DFT results

According to r2SCAN, Fe on Si's site near the interface of pseudomorphic Si0.75Ge0.25 on Si(001) (distance from interface 1 into Si₀.₇₅Ge₀.₂₅ = 2.1 Å, 4 bonds to Si) (remark: one site in one model) has an effective correlation energy U_eff at charge state -1 of 0.47 eV.

At the r2SCAN level, In_P near the pseudomorphic In₀.₅Ga₀.₅As/InP(001) heterointerface (distance from interface 1 into InP = 5.2 Å, 4 bonds to In) (remark: one site in one model; the same calculation in HSE06 missed its lab check) shows an effective correlation energy U_eff at charge state 0 of 0.31 eV and an effective correlation energy U_eff at charge state -1 of 0.41 eV.

At the HISS level, a Si vacancy near the interface of Si4O5N2 on Si(001) (0.6 Å into the Si from interface 2, at a site bonded to 2 O + 2 Si) (remark: one site in one model; includes a wider rearrangement of the stack; the carrier is trapped on other atoms nearby; its rebonding leaves an atom further out short of a bond; the same calculation in HSE06 missed its lab check) shows an effective correlation energy U_eff at charge state +1 of -0.15 eV.

According to HSE06, zinc substituting for silicon near the interface of amorphous SiO₂ on amorphous InGaZnO₄ (4-coordinated site (all O) in amorphous SiO₂, 5.3 Å away from interface 1) (remark: one site in one model; involves a charge at which the stack's own anions bond to each other; this method missed its lab check) has an effective correlation energy U_eff at charge state -1 of -0.06 eV.

According to HSE06, interstitial H near the interface of HfO2 on In-terminated InAs(001) (1.3 Å into the InAs from interface 1, the upper cation-terminated (001) face of InAs against HfO2, bonded to 1 O at charge +1, bonded to 1 O at charge -1) (remark: one site in one model; the H stays a proton, with its electrons on the stack's own atoms; its depth differs with its charge; this method missed its lab check) has an effective correlation energy U_eff at charge state 0 of -3.12 eV.

At the TASK level, carbon at an interstitial site near the interface of nitrided SiO₂ with the polar basal faces of 4H-SiC (0.6 Å into the amorphous SiO2 from interface 2, the C face, (000-1), of 4H-SiC against nitrided SiO2, bonded to 1 C + 1 O at charge +2, bonded to 1 C + 1 O + 1 Si at charge -2) (remark: one site in one model; includes a wider rearrangement of the stack; the same calculation in HSE06 missed its lab check) shows an effective correlation energy U_eff at charge state +1 of -0.37 eV.

According to HSE06, Ga vacancy (V_Ga) near the heterojunction of pseudomorphic Al₀.₅Ga₀.₅N with GaN(0001) (6.2-Å depth in GaN relative to interface 1, (0001) (Ga-polar) GaN face adjoining Al₀.₅Ga₀.₅N, bonded to 4 N atoms) (remark: one site in one model; the defect moves or rebonds away from this site; this method missed its lab check) has an effective correlation energy U_eff at charge state +3 of 0.75 eV.

According to TASK, a near-interface Ge vacancy in GeO₂/Ge(001) (a-GeO₂ side, 0.1 Å from interface 2, local coordination 1 Ge + 3 O) (remark: one site in one model; the defect moves or rebonds away from this site; includes a wider rearrangement of the stack; the carrier is trapped on other atoms nearby; not converged with the cell's size; the same calculation in HSE06 missed its lab check) has an effective correlation energy U_eff at charge state 0 of 3.70 eV.

According to HSE06, interstitial H in the HfO₂/Si(001) interface region (interface 2 (lower (001) face of Si, against HfO₂), 7.9 Å into the Si, coordinated by 2 Si in charge state +1 and by 1 Si in charge state -1) (remark: one site in one model; its depth differs with its charge; this method missed its lab check) has an effective correlation energy U_eff at charge state 0 of -0.13 eV.

At the TASK level, an As vacancy near the Al₂O₃/In-terminated InAs(001) interface (InAs side of interface 1 (upper cation-terminated (001) face, against Al₂O₃), 2.0 Å deep, coordinated by 4 In) (remark: one site in one model; a nearby site is lower; a lower state of another sort isn't counted; includes a wider rearrangement of the stack; the defect moves or rebonds away from this site; not converged with the cell's size; a charge may be bound only by the small cell; the same calculation in HSE06 missed its lab check) shows an effective correlation energy U_eff at charge state +1 of 1.16 eV and an effective correlation energy U_eff at charge state 0 of -0.29 eV.

According to r2SCAN, Al₂O₃/Al₀.₂₅Ga₀.₇₅N(0001) with N_O near the interface (in a-Al₂O₃, 0.7 Å from interface 1 with the Ga face (0001) of Al₀.₂₅Ga₀.₇₅N, bonded to 2 Al and 1 Ga) (remark: one site in one model; the same calculation in HSE06 missed its lab check) has an effective correlation energy U_eff at charge state +1 of 0.57 eV and an effective correlation energy U_eff at charge state 0 of 1.29 eV.

According to TASK, a near-interface Si vacancy in Al₂O₃/Si(001) (8.6 Å into the Si from interface 2, the lower (001) face of Si against Al2O3, at a site bonded to 4 Si) (remark: one site in one model; a nearby site is lower; a lower state of another sort isn't counted; not converged with the cell's size; a broken-symmetry spin state; the same calculation in HSE06 missed its lab check) has an effective correlation energy U_eff at charge state -1 of 0.26 eV.

According to HISS, a P vacancy near the interface of Al2O3 on In-terminated InP(001) (1.9 Å into the InP from interface 2, the lower cation-terminated (001) face of InP against Al2O3, at a site bonded to 4 In) (remark: one site in one model; the defect moves or rebonds away from this site; includes a wider rearrangement of the stack; the same calculation in HSE06 missed its lab check) has an effective correlation energy U_eff at charge state +2 of -0.03 eV, an effective correlation energy U_eff at charge state +1 of 0.65 eV and an effective correlation energy U_eff at charge state 0 of 0.12 eV.

At the TASK level, a Si vacancy near the interface of a HfO₂/SiO₂ stack on Si(001) (in Si, d = 1.7 Å from interface 1 (top Si(001) face/SiO₂), site CN = 4 (Si)) (remark: one site in one model; includes a wider rearrangement of the stack; not converged with the cell's size; the same calculation in HSE06 missed its lab check) shows an effective correlation energy U_eff at charge state -1 of 0.62 eV.

According to HISS, O interstitial near the amorphous Al₂O₃/amorphous InGa₃Zn₂O₈ interface (on the a-InGa₃Zn₂O₈ side, 6.9 Å from interface 2, bonds: 2 O at charge +2, 1 Ga and 2 In at charge -2) (remark: one site in one model; includes a wider rearrangement of the stack; the defect moves or rebonds away from this site; not converged with the cell's size; its depth differs with its charge; the same calculation in HSE06 missed its lab check) has an effective correlation energy U_eff at charge state 0 of 0.79 eV and an effective correlation energy U_eff at charge state -1 of -0.98 eV.

At the TASK level, a Ga vacancy near the interface of SiO2 on the polar faces of GaN (3.9 Å into the GaN from interface 2, the N face, (000-1), of GaN against SiO2, at a site bonded to 4 N) (remark: one site in one model; the defect moves or rebonds away from this site; not converged with the cell's size; an unsure charge correction; the same calculation in HSE06 missed its lab check) shows an effective correlation energy U_eff at charge state +3 of 1.07 eV and an effective correlation energy U_eff at charge state +2 of -0.02 eV.

At the r2SCAN level, O interstitial near the amorphous Al₂O₃/amorphous SiO₂ interface (depth 0.5 Å in amorphous Al₂O₃ measured from interface 2, bonds to 1 O and 1 Si in the +1 charge state and to 1 Al and 1 Si in the -2 state) (remark: one site in one model; the defect moves or rebonds away from this site; the same calculation in HSE06 missed its lab check) shows an effective correlation energy U_eff at charge state -1 of 0.63 eV.

At the TASK level, O interstitial near the amorphous HfO₂/amorphous SiO₂ interface (4.0 Å inside a-SiO₂ from interface 1, coordinated by 2 O (q = +2) or 3 Hf (q = -2)) (remark: one site in one model; the defect moves or rebonds away from this site; its depth differs with its charge; the same calculation in HSE06 missed its lab check) shows an effective correlation energy U_eff at charge state +1 of 0.55 eV and an effective correlation energy U_eff at charge state 0 of 0.47 eV.

According to r2SCAN, an N vacancy near the interface of SiO2 on Si3N4 (model 2) (3-coordinated site (all Si) in amorphous Si₃N₄, 6.3 Å away from interface 2) (remark: one site in one model; its rebonding leaves an atom further out short of a bond; the same calculation in HSE06 missed its lab check) has an effective correlation energy U_eff at charge state +2 of 0.79 eV.

At the HSE06 level, (O₂)_i in a-GaZnO (Ga:Zn = 1:2) (mean over sites beside voids) (remark: a learned potential made the glass; not checked against measurements, and a related check on crystals missed) shows a defect correlation energy U_eff of 0.06 eV.

According to TASK, N on O's site near the interface of amorphous HfO2 on amorphous InGaZn4O7 (1.9 Å into the amorphous InGaZn4O7 from interface 2, at a site bonded to 1 Ga + 1 In + 2 Zn) (remark: one site in one model; a nearby site is lower; a lower state of another sort isn't counted; includes a wider rearrangement of the stack; not converged with the cell's size; the same calculation in HSE06 missed its lab check) has an effective correlation energy U_eff at charge state +4 of -0.15 eV and an effective correlation energy U_eff at charge state +3 of 0.82 eV.

According to HISS, H_i near the SiO₂/Si₀.₅Ge₀.₅(001) interface, Si₀.₅Ge₀.₅ coherently strained to Si (1.1 Å inside a-SiO₂ from interface 2, coordinated by 1 O (q = +1) or 1 Si (q = -1)) (remark: one site in one model; its rebonding leaves an atom further out short of a bond; the same calculation in HSE06 missed its lab check) has an effective correlation energy U_eff at charge state 0 of 0.21 eV.

At the r2SCAN level, H_i near the SiO₂/Si₀.₇₅Ge₀.₂₅(001) interface, Si₀.₇₅Ge₀.₂₅ coherently strained to Si (0.9 Å inside a-SiO₂ from interface 2, coordinated by 1 O (q = +1) or 1 Si (q = -1)) (remark: one site in one model; its rebonding leaves an atom further out short of a bond; a lower state of another sort isn't counted; the same calculation in HSE06 missed its lab check) shows an effective correlation energy U_eff at charge state 0 of 0.27 eV.

At the HSE06 level, interstitial O in amorphous InGaZnO4 of low density (5.53 g/cm³) (at a site where it rests at charge 0 as a peroxide ion, with O bonded to Zn at 1.96 Å, In at 2.13 Å, and O bonded to In at 2.18 Å, In at 2.24 Å, In at 2.33 Å) (remark: a learned potential made the glass; not checked against measurements, and a related check on crystals missed; a single hole may be bound too weakly; one site in one model; includes a lasting rearrangement of the glass) shows a defect correlation energy U_eff of -0.89 eV.